Relaxed structures from a DFT study of Pt at the coincidence interface of Mo(110) with Al-terminated α-Al2O3(0001)

They can include metastable forms and reference structures, such as a clean host or a free molecule. Learned potentials proposed many of the starting structures, and made any amorphous part.

A periodic cell (Al32Mo69O48Pt), relaxed in r2SCAN with the first 27 atoms held:
150
Lattice="6.3667 5.1451 0 -5.4572 7.7176 0 0.1768 0.0924 24.0714" pbc="T T T"
O 5.239 6.445 20.442
O 1.099 3.025 20.467
O 3.167 4.872 20.519
O 0.704 5.77 20.513
O -1.648 6.896 20.548
O 0.429 8.667 20.546
O -2.083 9.647 20.523
O 0.149 11.355 20.457
O -1.373 4.248 20.568
O 2.981 7.551 20.59
O -4.165 8.044 20.561
O 2.474 10.257 20.609
Al -0.515 2.808 21.089
Al 4.003 3.462 21.083
Al -3.272 6.664 21.111
Al 1.34 7.282 21.09
Mo -1.256 5.036 23.339
Mo 3.264 7.663 23.337
Mo 2.335 2.534 23.378
Mo 1.412 5.126 23.393
Mo -4.881 7.73 23.399
Mo 2.358 10.253 23.37
Mo 4.191 5.142 23.454
Mo -2.11 7.685 23.47
Mo -0.348 10.283 23.501
Mo 0.545 7.733 23.584
Mo -0.367 2.527 23.663
Mo 1.308 1.151 1.525
Mo 3.084 3.737 1.49
Mo -2.376 3.753 1.504
Mo 0.389 3.767 1.548
Mo -3.252 6.309 1.481
Mo -0.543 6.3 1.534
Mo 2.196 6.323 1.507
Mo -1.46 8.905 1.549
Mo 1.312 8.89 1.545
Mo 0.392 11.458 1.496
Mo 4.893 6.291 1.575
Mo -0.537 2.456 3.761
Mo 2.192 2.454 3.766
Mo -1.452 5.023 3.753
Mo 1.285 5.023 3.759
Mo 4.015 5.022 3.757
Mo -5.071 7.597 3.762
Mo -2.349 7.596 3.772
Mo 0.375 7.596 3.768
Mo 3.098 7.606 3.774
Mo -0.538 10.176 3.763
Mo 2.192 10.176 3.756
Mo 1.273 1.163 5.982
Mo -2.354 3.745 5.992
Mo 0.38 3.738 5.998
Mo 3.111 3.739 6.002
Mo -3.26 6.31 5.989
Mo -0.523 6.325 5.998
Mo 2.192 6.314 5.992
Mo 4.912 6.301 5.988
Mo -1.45 8.888 5.994
Mo 1.275 8.889 6.014
Mo 0.381 11.446 5.99
Mo -0.544 2.443 8.2
Mo 2.234 2.436 8.239
Mo -1.438 5.034 8.222
Mo 1.3 5.026 8.212
Mo 4.008 5.013 8.194
Mo -5.112 7.578 8.216
Mo -2.366 7.603 8.21
Mo 0.37 7.626 8.215
Mo 3.106 7.588 8.226
Mo 2.19 10.166 8.244
Mo -0.547 10.174 8.256
Mo 1.134 1.094 10.371
Mo -2.325 3.742 10.403
Mo 0.458 3.751 10.383
Mo -0.471 6.307 10.41
Mo 2.207 6.281 10.395
Mo 0.35 11.396 10.425
Mo 3.069 3.726 10.488
Mo 4.864 6.255 10.493
Mo -3.209 6.408 10.452
Mo 1.375 8.926 10.498
Pt -1.427 8.837 10.707
Mo 2.08 1.955 12.409
Mo -0.484 2.587 12.364
Mo -1.375 5.047 12.374
Mo 2.384 10.345 12.424
Al 2.965 7.686 12.855
Al 1.686 4.673 13.144
Al 6.062 5.098 13.14
Al -0.943 8.483 13.269
O 0.469 1.577 13.945
O 0.016 4.363 13.918
O 2.308 6.224 13.872
O 4.421 7.631 13.941
O 1.914 8.799 13.928
O 2.452 3.274 14.037
O -0.226 7.033 13.985
O -2.64 8.382 13.982
O 1.627 11.581 13.953
O 4.588 4.996 14.061
O -2.309 5.584 14.052
O -0.398 9.96 14.071
Al 4.075 3.503 14.919
Al -3.246 6.828 14.942
Al 1.27 7.364 14.959
Al -0.559 2.9 15.062
Al 3.787 6.201 15.244
Al 1.946 1.802 15.347
Al -0.849 5.689 15.278
Al 1.016 10.104 15.268
O 3.187 4.689 16.138
O 0.752 5.955 16.13
O -4.094 7.948 16.128
O 0.895 3.058 16.189
O -1.364 4.097 16.153
O 5.306 6.638 16.181
O -1.834 6.95 16.207
O 2.748 7.525 16.155
O 0.491 8.535 16.183
O -1.969 9.85 16.205
O 2.565 10.496 16.171
O 0.023 11.399 16.203
Al 1.618 4.6 17.05
Al 6.153 5.222 17.049
Al 3.414 9.088 17.038
Al -1.114 8.455 17.085
Al -0.446 2.839 17.624
Al 4.099 3.475 17.551
Al -3.183 6.684 17.578
Al 1.365 7.35 17.565
O 0.414 1.424 18.338
O 0.218 4.396 18.344
O 4.762 5.026 18.324
O 2.481 3.382 18.352
O -2.34 5.302 18.395
O 2.221 5.961 18.357
O -0.252 7.218 18.378
O 4.294 7.892 18.377
O -2.522 8.231 18.372
O 2.045 8.877 18.378
O -0.518 9.779 18.368
O 1.576 11.721 18.378
Al 1.913 1.763 19.395
Al -0.792 5.646 19.411
Al 3.761 6.284 19.382
Al 1.003 10.112 19.411
Al 1.651 4.523 19.628
Al 6.167 5.148 19.634
Al -1.103 8.386 19.675
Al 3.473 9.051 19.674

A periodic cell (Al32Mo69O48Pt), relaxed in r2SCAN with the first 27 atoms held:
150
Lattice="6.3667 5.1451 0 -5.4572 7.7176 0 0.1768 0.0924 24.0714" pbc="T T T"
O 5.239 6.445 20.442
O 1.099 3.025 20.467
O 3.167 4.872 20.519
O 0.704 5.77 20.513
O -1.648 6.896 20.548
O 0.429 8.667 20.546
O -2.083 9.647 20.523
O 0.149 11.355 20.457
O -1.373 4.248 20.568
O 2.981 7.551 20.59
O -4.165 8.044 20.561
O 2.474 10.257 20.609
Al -0.515 2.808 21.089
Al 4.003 3.462 21.083
Al -3.272 6.664 21.111
Al 1.34 7.282 21.09
Mo -1.256 5.036 23.339
Mo 3.264 7.663 23.337
Mo 2.335 2.534 23.378
Mo 1.412 5.126 23.393
Mo -4.881 7.73 23.399
Mo 2.358 10.253 23.37
Mo 4.191 5.142 23.454
Mo -2.11 7.685 23.47
Mo -0.348 10.283 23.501
Mo 0.545 7.733 23.584
Mo -0.367 2.527 23.663
Mo 1.309 1.151 1.522
Mo 3.085 3.739 1.489
Mo -2.379 3.755 1.499
Mo 0.391 3.766 1.544
Mo -3.252 6.313 1.48
Mo -0.543 6.298 1.534
Mo 2.196 6.322 1.505
Mo -1.459 8.907 1.547
Mo 1.312 8.889 1.542
Mo 0.393 11.46 1.495
Mo 4.896 6.293 1.575
Mo -1.447 5.028 3.749
Mo -0.537 2.458 3.757
Mo 2.193 2.455 3.768
Mo 1.289 5.025 3.758
Mo 4.015 5.021 3.752
Mo -5.073 7.597 3.762
Mo -2.352 7.598 3.765
Mo 0.377 7.602 3.764
Mo 3.101 7.607 3.771
Mo -0.536 10.178 3.756
Mo 2.195 10.179 3.758
Mo 1.281 1.172 5.982
Mo -2.352 3.743 5.983
Mo 0.375 3.745 5.986
Mo 3.118 3.752 5.997
Mo -3.262 6.311 5.988
Mo -0.53 6.322 5.987
Mo 2.199 6.314 5.978
Mo 4.922 6.31 5.989
Mo -1.445 8.886 5.998
Mo 1.274 8.883 5.999
Mo 0.372 11.456 6
Mo -0.542 2.458 8.22
Mo 2.219 2.47 8.218
Mo -1.436 5.036 8.226
Mo 1.28 5.041 8.169
Mo 3.982 5.04 8.225
Mo -5.107 7.598 8.209
Mo -2.351 7.595 8.212
Mo 0.412 7.596 8.207
Mo 3.117 7.593 8.182
Mo -0.528 10.168 8.231
Mo 2.196 10.165 8.224
Mo 1.246 1.132 10.353
Mo -2.378 3.694 10.415
Mo 0.499 3.839 10.404
Mo -3.265 6.333 10.41
Mo 0.391 11.47 10.438
Mo 3.154 3.643 10.484
Mo -0.562 6.349 10.459
Pt 2.224 6.31 10.527
Mo 4.969 6.282 10.494
Mo -1.44 8.876 10.466
Mo 1.273 8.938 10.498
Mo -0.471 2.588 12.342
Mo 2.153 2.012 12.39
Mo -1.438 5.025 12.372
Mo 2.264 10.274 12.411
Al 2.946 7.602 12.821
Al 1.662 4.684 13.148
Al 6.062 5.093 13.156
Al -0.93 8.46 13.293
O 0.457 1.572 13.933
O 0 4.362 13.913
O 2.309 6.2 13.901
O 4.416 7.62 13.913
O 1.92 8.762 13.902
O 2.45 3.287 14.049
O -0.214 7.025 14.023
O -2.637 8.389 13.985
O 1.621 11.567 13.961
O 4.585 4.99 14.068
O -2.299 5.586 14.059
O -0.39 9.952 14.085
Al 4.071 3.5 14.925
Al -3.245 6.826 14.932
Al -0.567 2.892 15.047
Al 1.28 7.359 14.974
Al 3.784 6.192 15.249
Al 1.941 1.798 15.337
Al -0.844 5.687 15.28
Al 1.009 10.112 15.294
O 0.754 5.952 16.147
O -4.097 7.943 16.123
O 0.891 3.054 16.182
O -1.365 4.088 16.152
O 3.19 4.684 16.151
O 5.302 6.635 16.178
O -1.836 6.948 16.212
O 2.751 7.523 16.158
O 0.498 8.536 16.193
O -1.972 9.848 16.206
O 2.566 10.489 16.173
O 0.02 11.399 16.213
Al 3.416 9.084 17.04
Al 1.616 4.593 17.051
Al 6.154 5.224 17.05
Al -1.117 8.454 17.085
Al -0.449 2.839 17.614
Al 4.096 3.477 17.554
Al -3.183 6.683 17.575
Al 1.364 7.345 17.572
O 0.413 1.425 18.336
O 0.217 4.392 18.345
O 4.763 5.027 18.328
O 2.478 3.379 18.355
O -2.34 5.3 18.395
O 2.222 5.959 18.363
O -0.254 7.217 18.383
O 4.295 7.891 18.378
O -2.524 8.231 18.373
O 2.045 8.875 18.382
O -0.52 9.779 18.369
O 1.578 11.72 18.378
Al 1.912 1.763 19.392
Al -0.793 5.645 19.409
Al 3.762 6.284 19.382
Al 1.003 10.112 19.41
Al 1.651 4.523 19.628
Al 6.167 5.148 19.633
Al -1.103 8.386 19.675
Al 3.473 9.05 19.673

A periodic cell (Al32Mo69O48Pt), relaxed in r2SCAN with the first 27 atoms held:
150
Lattice="6.3667 5.1451 0 -5.4572 7.7176 0 0.1768 0.0924 24.0714" pbc="T T T"
O 5.239 6.445 20.442
O 1.099 3.025 20.467
O 3.167 4.872 20.519
O 0.704 5.77 20.513
O -1.648 6.896 20.548
O 0.429 8.667 20.546
O -2.083 9.647 20.523
O 0.149 11.355 20.457
O -1.373 4.248 20.568
O 2.981 7.551 20.59
O -4.165 8.044 20.561
O 2.474 10.257 20.609
Al -0.515 2.808 21.089
Al 4.003 3.462 21.083
Al -3.272 6.664 21.111
Al 1.34 7.282 21.09
Mo -1.256 5.036 23.339
Mo 3.264 7.663 23.337
Mo 2.335 2.534 23.378
Mo 1.412 5.126 23.393
Mo -4.881 7.73 23.399
Mo 2.358 10.253 23.37
Mo 4.191 5.142 23.454
Mo -2.11 7.685 23.47
Mo -0.348 10.283 23.501
Mo 0.545 7.733 23.584
Mo -0.367 2.527 23.663
Mo 1.313 1.157 1.521
Mo 3.088 3.739 1.491
Mo -2.372 3.755 1.503
Mo 0.393 3.767 1.546
Mo -3.245 6.314 1.483
Mo -0.536 6.3 1.534
Mo 2.201 6.324 1.507
Mo -1.452 8.91 1.548
Mo 1.317 8.891 1.542
Mo 0.399 11.462 1.497
Mo 4.899 6.29 1.573
Mo -0.524 2.463 3.761
Mo 2.206 2.459 3.763
Mo -1.438 5.027 3.752
Mo 1.299 5.029 3.76
Mo 4.025 5.029 3.756
Mo -5.066 7.601 3.765
Mo -2.344 7.601 3.761
Mo 0.386 7.602 3.767
Mo 3.111 7.611 3.772
Mo -0.526 10.182 3.762
Mo 2.206 10.18 3.758
Mo 1.294 1.177 5.972
Mo 0.39 3.745 5.992
Mo -2.347 3.752 6
Mo 3.129 3.752 6.011
Mo -3.237 6.317 5.982
Mo -0.511 6.331 5.989
Mo 2.215 6.313 5.996
Mo 4.923 6.311 5.994
Mo -1.439 8.895 5.989
Mo 1.292 8.896 6.003
Mo 0.392 11.455 5.988
Mo -0.522 2.453 8.214
Mo 2.239 2.469 8.238
Mo -1.417 5.04 8.211
Mo 1.31 5.048 8.221
Mo 4.051 5.007 8.226
Mo -5.071 7.604 8.163
Mo -2.336 7.62 8.216
Mo 0.397 7.624 8.19
Mo 3.11 7.606 8.229
Mo 2.18 10.193 8.249
Mo -0.506 10.17 8.253
Mo 1.181 1.071 10.38
Mo -2.338 3.764 10.408
Mo 0.468 3.763 10.394
Mo 2.224 6.292 10.394
Mo -3.143 6.376 10.409
Mo -0.47 6.382 10.431
Mo 3.076 3.66 10.508
Mo 4.847 6.353 10.501
Mo -1.392 8.932 10.453
Mo 1.363 8.886 10.512
Pt 0.459 11.545 10.574
Mo 2.096 1.945 12.396
Mo -0.505 2.585 12.372
Mo -1.401 5.062 12.38
Mo 2.355 10.35 12.42
Al 2.952 7.687 12.856
Al 6.016 5.054 13.08
Al 1.668 4.665 13.155
Al -0.948 8.471 13.289
O 0.439 1.564 13.937
O -0.003 4.362 13.923
O 2.291 6.224 13.868
O 4.403 7.631 13.948
O 1.905 8.799 13.929
O 1.609 11.587 13.937
O 2.439 3.266 14.04
O 4.563 4.986 14.038
O -0.242 7.019 14.01
O -2.653 8.379 13.987
O -2.336 5.575 14.054
O -0.407 9.95 14.086
Al 4.062 3.499 14.918
Al -3.268 6.828 14.94
Al 1.262 7.357 14.965
Al -0.569 2.889 15.061
Al 3.78 6.197 15.236
Al 1.933 1.797 15.339
Al -0.859 5.682 15.287
Al 1.004 10.098 15.274
O 3.18 4.688 16.134
O 0.744 5.949 16.138
O -4.105 7.945 16.128
O 0.885 3.054 16.188
O -1.373 4.091 16.156
O 5.294 6.631 16.181
O -1.847 6.945 16.209
O 2.739 7.52 16.155
O 0.484 8.53 16.189
O -1.981 9.847 16.207
O 2.553 10.493 16.169
O 0.013 11.399 16.201
Al 1.613 4.595 17.05
Al 6.145 5.221 17.047
Al 3.405 9.084 17.037
Al -1.124 8.452 17.085
Al 4.094 3.472 17.55
Al -0.452 2.837 17.623
Al -3.19 6.682 17.578
Al 1.359 7.346 17.568
O 0.409 1.423 18.338
O 0.214 4.393 18.346
O 4.757 5.024 18.325
O 2.476 3.381 18.352
O -2.345 5.3 18.395
O 2.218 5.958 18.359
O -0.258 7.215 18.38
O 4.29 7.89 18.378
O -2.527 8.229 18.374
O 2.04 8.875 18.379
O -0.522 9.777 18.368
O 1.571 11.718 18.378
Al 1.91 1.762 19.394
Al -0.794 5.645 19.41
Al 3.76 6.284 19.382
Al 1.001 10.111 19.41
Al 1.65 4.523 19.628
Al 6.166 5.148 19.633
Al -1.104 8.386 19.675
Al 3.472 9.05 19.673

A periodic cell (Al32Mo70O48Pt), relaxed in r2SCAN with the first 27 atoms held:
151
Lattice="6.3667 5.1451 0 -5.4572 7.7176 0 0.1768 0.0924 24.0714" pbc="T T T"
O 5.239 6.445 20.442
O 1.099 3.025 20.467
O 3.167 4.872 20.519
O 0.704 5.77 20.513
O -1.648 6.896 20.548
O 0.429 8.667 20.546
O -2.083 9.647 20.523
O 0.149 11.355 20.457
O -1.373 4.248 20.568
O 2.981 7.551 20.59
O -4.165 8.044 20.561
O 2.474 10.257 20.609
Al -0.515 2.808 21.089
Al 4.003 3.462 21.083
Al -3.272 6.664 21.111
Al 1.34 7.282 21.09
Mo -1.256 5.036 23.339
Mo 3.264 7.663 23.337
Mo 2.335 2.534 23.378
Mo 1.412 5.126 23.393
Mo -4.881 7.73 23.399
Mo 2.358 10.253 23.37
Mo 4.191 5.142 23.454
Mo -2.11 7.685 23.47
Mo -0.348 10.283 23.501
Mo 0.545 7.733 23.584
Mo -0.367 2.527 23.663
Mo 1.316 1.164 1.506
Mo 3.092 3.747 1.472
Mo -2.369 3.762 1.485
Mo 0.396 3.777 1.529
Mo -3.244 6.319 1.467
Mo -0.535 6.307 1.52
Mo 2.203 6.332 1.489
Mo -1.451 8.917 1.532
Mo 1.32 8.9 1.524
Mo 0.401 11.468 1.48
Mo 4.9 6.297 1.56
Mo -0.521 2.473 3.73
Mo 2.207 2.473 3.733
Mo -1.438 5.04 3.721
Mo 1.304 5.038 3.727
Mo 4.026 5.04 3.724
Mo -5.062 7.615 3.732
Mo -2.339 7.613 3.734
Mo 0.39 7.615 3.734
Mo 3.111 7.626 3.741
Mo -0.523 10.194 3.725
Mo 2.208 10.192 3.726
Mo 1.295 1.196 5.936
Mo -2.333 3.764 5.947
Mo 0.394 3.775 5.949
Mo -3.232 6.335 5.944
Mo -0.498 6.339 5.941
Mo 2.218 6.337 5.939
Mo 4.927 6.342 5.944
Mo -1.429 8.913 5.942
Mo 0.4 11.475 5.94
Mo 3.135 3.772 5.961
Mo 1.298 8.911 5.965
Mo 4.037 5.061 8.145
Mo -2.321 7.611 8.126
Mo 0.409 7.631 8.132
Mo -5.064 7.655 8.116
Mo -0.514 2.498 8.161
Mo 2.245 2.506 8.154
Mo -1.422 5.051 8.173
Mo 1.319 5.072 8.171
Mo 3.12 7.621 8.185
Mo -0.501 10.198 8.186
Mo 2.212 10.188 8.172
Mo 1.271 1.187 10.32
Mo 2.223 6.333 10.344
Mo -1.48 8.813 10.291
Mo 0.521 11.63 10.276
Mo -2.357 3.781 10.391
Mo 0.511 3.803 10.364
Mo 3.145 3.777 10.41
Mo -3.227 6.383 10.401
Mo -0.503 6.351 10.354
Mo 4.94 6.372 10.426
Mo 1.328 8.913 10.444
Pt -0.494 10.322 12.117
Mo -0.492 2.627 12.338
Mo 2.123 2.017 12.414
Mo -1.362 5.043 12.354
Mo 2.366 10.383 12.466
Al 2.937 7.727 12.862
Al 6.031 5.074 13.133
Al 1.673 4.652 13.173
Al -1.034 8.344 13.438
O 0.455 1.564 13.891
O 2.297 6.224 13.87
O 4.406 7.626 13.936
O 0 4.366 13.953
O -2.366 5.596 14
O -2.699 8.355 14.037
O 1.876 8.799 13.982
O 1.58 11.566 14.022
O 2.437 3.27 14.117
O 4.575 4.975 14.096
O -0.228 6.962 14.06
O -0.464 9.88 14.241
Al 4.034 3.523 15.013
Al -3.283 6.802 14.982
Al 1.279 7.344 14.995
Al -0.57 2.888 15.052
Al 3.78 6.207 15.245
Al -0.85 5.656 15.302
Al 1.025 10.086 15.336
Al 1.929 1.793 15.376
O 0.876 3.049 16.203
O -1.383 4.086 16.151
O 3.181 4.705 16.174
O 0.75 5.941 16.162
O 5.303 6.63 16.178
O -1.845 6.931 16.216
O 2.746 7.515 16.172
O -4.11 7.94 16.157
O 0.486 8.514 16.223
O 2.569 10.485 16.2
O 0.011 11.385 16.249
O -1.994 9.843 16.259
Al 1.612 4.593 17.072
Al 6.141 5.22 17.068
Al -1.125 8.44 17.113
Al 3.416 9.071 17.062
Al -0.446 2.832 17.629
Al 4.099 3.465 17.603
Al -3.19 6.677 17.604
Al 1.358 7.34 17.589
O 0.41 1.419 18.345
O 4.757 5.026 18.34
O 2.473 3.379 18.368
O 0.211 4.389 18.351
O -2.341 5.294 18.404
O 2.217 5.957 18.374
O -0.262 7.209 18.391
O 4.294 7.888 18.379
O -2.528 8.221 18.386
O 2.043 8.87 18.389
O -0.519 9.767 18.389
O 1.571 11.713 18.392
Al 1.908 1.758 19.406
Al -0.794 5.643 19.42
Al 3.758 6.283 19.393
Al 1.004 10.107 19.425
Al 1.649 4.523 19.64
Al 6.166 5.147 19.645
Al -1.104 8.384 19.689
Al 3.473 9.049 19.684

A periodic cell (Al32Mo69O48Pt), relaxed in r2SCAN with the first 27 atoms held:
150
Lattice="6.3667 5.1451 0 -5.4572 7.7176 0 0.1768 0.0924 24.0714" pbc="T T T"
O 5.239 6.445 20.442
O 1.099 3.025 20.467
O 3.167 4.872 20.519
O 0.704 5.77 20.513
O -1.648 6.896 20.548
O 0.429 8.667 20.546
O -2.083 9.647 20.523
O 0.149 11.355 20.457
O -1.373 4.248 20.568
O 2.981 7.551 20.59
O -4.165 8.044 20.561
O 2.474 10.257 20.609
Al -0.515 2.808 21.089
Al 4.003 3.462 21.083
Al -3.272 6.664 21.111
Al 1.34 7.282 21.09
Mo -1.256 5.036 23.339
Mo 3.264 7.663 23.337
Mo 2.335 2.534 23.378
Mo 1.412 5.126 23.393
Mo -4.881 7.73 23.399
Mo 2.358 10.253 23.37
Mo 4.191 5.142 23.454
Mo -2.11 7.685 23.47
Mo -0.348 10.283 23.501
Mo 0.545 7.733 23.584
Mo -0.367 2.527 23.663
Mo 1.301 1.15 1.523
Mo 3.076 3.737 1.489
Mo -2.384 3.751 1.504
Mo 0.38 3.763 1.547
Mo -3.257 6.308 1.481
Mo -0.55 6.299 1.534
Mo 2.187 6.319 1.507
Mo -1.466 8.907 1.547
Mo 1.305 8.888 1.543
Mo 0.387 11.459 1.498
Mo 4.884 6.288 1.572
Mo -0.548 2.45 3.762
Mo 2.177 2.451 3.768
Mo -1.469 5.021 3.753
Mo 1.269 5.021 3.758
Mo 3.997 5.019 3.758
Mo -5.095 7.593 3.759
Mo -2.372 7.592 3.769
Mo 0.359 7.596 3.766
Mo 3.082 7.604 3.772
Mo -0.557 10.174 3.761
Mo 2.176 10.174 3.76
Mo 1.254 1.166 5.994
Mo -2.38 3.732 5.989
Mo 0.345 3.74 5.987
Mo 3.082 3.74 6.004
Mo -3.285 6.315 5.99
Mo -0.552 6.317 5.992
Mo 2.172 6.306 5.986
Mo 4.893 6.304 5.99
Mo -1.476 8.89 5.993
Mo 1.246 8.888 6.01
Mo 0.354 11.451 5.996
Mo -0.576 2.431 8.214
Mo 2.18 2.45 8.209
Mo -1.478 5.019 8.206
Mo 1.258 5.033 8.216
Mo 3.961 5 8.2
Mo -5.152 7.564 8.222
Mo -2.389 7.595 8.206
Mo 0.345 7.61 8.181
Mo 3.068 7.579 8.237
Mo 2.153 10.158 8.228
Mo -0.588 10.175 8.264
Mo 1.157 1.071 10.374
Mo -2.38 3.722 10.42
Mo 0.43 3.75 10.36
Mo -3.242 6.325 10.411
Mo -0.541 6.346 10.416
Mo 2.138 6.335 10.357
Mo -1.508 8.862 10.447
Mo 4.861 6.253 10.506
Mo 1.246 8.9 10.508
Mo 0.364 11.373 10.476
Pt 3.174 3.886 10.78
Mo -0.466 2.615 12.349
Mo 2.159 1.92 12.395
Mo -1.405 5.021 12.377
Mo 2.275 10.322 12.42
Al 2.998 7.702 12.861
Al 1.728 4.644 13.121
Al 6.083 5.124 13.16
Al -0.911 8.475 13.278
O 2.321 6.225 13.826
O 0.48 1.57 13.931
O 0.042 4.349 13.899
O 1.943 8.8 13.937
O 2.478 3.257 14.034
O -0.207 7.035 14.014
O 4.441 7.634 13.95
O -2.624 8.376 13.985
O 1.633 11.59 13.963
O 4.604 4.999 14.066
O -2.283 5.584 14.059
O -0.37 9.955 14.086
Al 4.09 3.503 14.918
Al -3.231 6.82 14.942
Al 1.293 7.356 14.958
Al -0.537 2.903 15.056
Al 3.809 6.202 15.244
Al 1.961 1.801 15.34
Al -0.83 5.694 15.278
Al 1.025 10.103 15.295
O 3.199 4.69 16.134
O 0.772 5.95 16.129
O 2.764 7.519 16.148
O -4.081 7.946 16.127
O 0.912 3.057 16.184
O -1.346 4.097 16.154
O 5.324 6.64 16.182
O -1.822 6.949 16.213
O 0.51 8.53 16.193
O -1.954 9.848 16.205
O 2.579 10.494 16.174
O 0.034 11.4 16.211
Al 1.632 4.597 17.049
Al 3.43 9.085 17.038
Al 6.167 5.225 17.052
Al -1.105 8.453 17.087
Al -0.438 2.839 17.619
Al 4.108 3.475 17.552
Al -3.175 6.685 17.579
Al 1.372 7.349 17.566
O 0.42 1.425 18.338
O 0.225 4.395 18.343
O 4.768 5.028 18.324
O 2.488 3.383 18.352
O -2.333 5.301 18.395
O 2.228 5.961 18.357
O -0.246 7.216 18.38
O 4.302 7.893 18.375
O -2.516 8.232 18.374
O 2.053 8.876 18.378
O -0.511 9.778 18.369
O 1.584 11.721 18.379
Al 1.915 1.763 19.395
Al -0.789 5.646 19.41
Al 3.764 6.284 19.382
Al 1.006 10.111 19.412
Al 1.653 4.523 19.628
Al 6.168 5.148 19.634
Al -1.101 8.386 19.676
Al 3.475 9.05 19.673

A periodic cell (Al32Mo69O48Pt), relaxed in r2SCAN with the first 27 atoms held:
150
Lattice="6.3667 5.1451 0 -5.4572 7.7176 0 0.1768 0.0924 24.0714" pbc="T T T"
O 5.239 6.445 20.442
O 1.099 3.025 20.467
O 3.167 4.872 20.519
O 0.704 5.77 20.513
O -1.648 6.896 20.548
O 0.429 8.667 20.546
O -2.083 9.647 20.523
O 0.149 11.355 20.457
O -1.373 4.248 20.568
O 2.981 7.551 20.59
O -4.165 8.044 20.561
O 2.474 10.257 20.609
Al -0.515 2.808 21.089
Al 4.003 3.462 21.083
Al -3.272 6.664 21.111
Al 1.34 7.282 21.09
Mo -1.256 5.036 23.339
Mo 3.264 7.663 23.337
Mo 2.335 2.534 23.378
Mo 1.412 5.126 23.393
Mo -4.881 7.73 23.399
Mo 2.358 10.253 23.37
Mo 4.191 5.142 23.454
Mo -2.11 7.685 23.47
Mo -0.348 10.283 23.501
Mo 0.545 7.733 23.584
Mo -0.367 2.527 23.663
Mo 1.314 1.158 1.522
Mo 3.091 3.742 1.487
Mo -2.369 3.758 1.502
Mo 0.395 3.771 1.545
Mo -3.244 6.314 1.482
Mo -0.535 6.305 1.532
Mo 2.203 6.326 1.506
Mo -1.454 8.913 1.548
Mo 1.32 8.893 1.539
Mo 0.401 11.464 1.494
Mo 4.9 6.293 1.572
Mo -0.519 2.468 3.762
Mo 2.205 2.469 3.768
Mo -1.433 5.035 3.756
Mo 1.303 5.037 3.755
Mo 4.031 5.033 3.754
Mo -5.06 7.61 3.762
Mo -2.338 7.607 3.766
Mo 0.39 7.61 3.762
Mo 3.117 7.62 3.768
Mo -0.522 10.187 3.754
Mo 2.209 10.188 3.757
Mo 1.299 1.184 5.977
Mo -2.332 3.759 5.987
Mo 0.389 3.754 6.002
Mo 3.134 3.762 5.997
Mo -3.238 6.333 5.989
Mo -0.508 6.338 5.993
Mo 2.217 6.322 5.976
Mo 4.937 6.325 5.99
Mo -1.432 8.91 5.988
Mo 1.304 8.898 5.999
Mo 0.403 11.466 5.991
Mo -0.505 2.485 8.214
Mo 2.243 2.495 8.221
Mo -1.41 5.06 8.22
Mo 1.327 5.078 8.214
Mo 4.059 5.057 8.202
Mo -5.083 7.611 8.193
Mo -2.343 7.636 8.214
Mo 0.408 7.643 8.175
Mo 3.155 7.603 8.225
Mo -0.494 10.187 8.23
Mo 2.232 10.179 8.225
Mo 2.226 6.343 10.324
Mo 1.124 1.186 10.381
Mo -2.267 3.722 10.413
Mo 0.524 3.871 10.411
Mo -3.213 6.407 10.433
Mo -0.5 6.421 10.413
Mo -1.398 8.946 10.448
Mo 0.473 11.408 10.39
Mo 3.166 3.681 10.474
Mo 1.373 8.893 10.485
Pt 4.787 5.981 10.95
Mo 2.14 1.944 12.372
Mo -0.46 2.758 12.353
Mo -1.347 5.131 12.4
Mo 2.412 10.347 12.417
Al 2.985 7.676 12.864
Al 1.681 4.642 13.154
Al 6.034 5.171 13.184
Al -0.937 8.466 13.278
O 2.29 6.21 13.843
O 0.444 1.588 13.937
O 0.012 4.328 13.927
O 1.896 8.779 13.918
O 1.613 11.597 13.914
O 2.457 3.257 14.037
O -0.25 6.992 13.991
O 4.408 7.636 13.958
O -2.646 8.372 13.978
O 4.575 4.993 14.102
O -2.333 5.567 14.072
O -0.405 9.946 14.085
Al 4.068 3.491 14.931
Al -3.269 6.827 14.936
Al 1.259 7.343 14.95
Al -0.572 2.874 15.067
Al 1.935 1.799 15.329
Al -0.873 5.675 15.309
Al 3.777 6.194 15.261
Al 1.006 10.087 15.266
O 3.175 4.679 16.149
O 0.742 5.938 16.128
O -4.109 7.945 16.119
O 0.886 3.048 16.19
O -1.373 4.083 16.163
O 5.294 6.63 16.197
O -1.851 6.945 16.213
O 2.733 7.511 16.153
O 0.48 8.516 16.179
O -1.981 9.841 16.207
O 2.551 10.488 16.166
O 0.018 11.385 16.21
Al 3.402 9.08 17.039
Al 1.608 4.586 17.053
Al 6.147 5.213 17.052
Al -1.125 8.451 17.086
Al -0.453 2.831 17.626
Al 4.092 3.47 17.555
Al -3.189 6.681 17.581
Al 1.357 7.342 17.565
O 0.41 1.418 18.341
O 0.212 4.39 18.347
O 4.758 5.021 18.328
O 2.475 3.376 18.356
O -2.346 5.298 18.394
O 2.215 5.956 18.358
O -0.259 7.212 18.378
O 4.287 7.887 18.379
O -2.528 8.228 18.374
O 2.038 8.872 18.375
O -0.522 9.774 18.368
O 1.573 11.717 18.378
Al 1.911 1.762 19.396
Al -0.795 5.644 19.412
Al 3.758 6.282 19.383
Al 1 10.11 19.412
Al 1.65 4.522 19.629
Al 6.166 5.148 19.635
Al -1.104 8.385 19.676
Al 3.472 9.049 19.674
